{"formula": "InAsF6", "sg": "R-3", "case": "gap: G0W0", "xc": "the Bethe-Salpeter equation (on r²SCAN's bands)", "binding energy of the lowest singlet exciton by the Bethe-Salpeter equation [eV]": 1.251, "height of the first bright exciton above the lowest singlet [meV]": 0.000, "total oscillator strength of the first bright exciton [per nm³]": 1.82, "best-polarised oscillator strength of the first bright exciton [per nm³]": 5.4, "height of the lowest singlet exciton above the lowest triplet [meV]": 1124.5}
{"formula": "CoVB", "sg": "Pnma", "xc": "r2SCAN meta-GGA", "share of sunlight that a flat surface absorbs [%]": 38, "plasmonic quality −ε1/ε2 at 450 nm": 0.14, "reflectance at 450 nm [%]": 59, "contrast of the reflectance between polarisations at 450 nm [points]": 5}
{"formula": "K2NiF4-type SnBa2O4", "xc": "r2SCAN meta-GGA", "density [g/cm³]": 6.60, "energy above competing phases [meV/atom]": -30, "cohesive energy [eV/atom]": 5.28, "lab value": "SnBa2O4 (I4/mmm): density 6.4 g/cm³ (nanostructure, experimental, nanocrystalline powder, hydrostatic in toluene)"}
{"formula": "Sn4BaLi4Te7", "sg": "P-3m1", "case": "gap: HSE06, wavelength: 589, thickness: 30", "xc": "r²SCAN with independent particles and HSE06's gap", "spread of the onset of absorption between polarisations [eV]": 0.03, "absorption coefficient at 589 nm [per μm]": 25.62, "limiting solar efficiency of a film 30 nm thick [%]": 14.9, "electronic permittivity by independent particles": 13.42}
{"formula": "CsSnBrCl2", "sg": "P4/mbm", "xc": "r²SCAN+rVV10, averaged at 300 K", "mean hole mass [mₑ]": 0.13}
{"formula": "zircon-type NbBO4", "xc": "DD-r²SCANH with spin-orbit coupling", "computed band gap [eV]": 4.7}
{"formula": "Cu4SrSe4", "sg": "P-3m1", "xc": "r2SCAN meta-GGA", "formation energy [eV/atom]": -0.5}
{"formula": "Zn2NH2F3", "sg": "C2", "xc": "r²SCAN+rVV10", "volume [Å³/atom]": 10}